* Cd4S2SeTe (space group P3m1), -3% uniaxial strain along [0001], other dimensions held: Stillinger-Weber (force field) (remark: without LO-TO splitting) highest Γ-point phonon frequency 370 cm-1
* Ba3ZrTiRuO9 (space group Amm2): MACE-MPA-0 (machine-learned potential) (remark: without LO-TO splitting) highest Γ-point phonon frequency 708 cm-1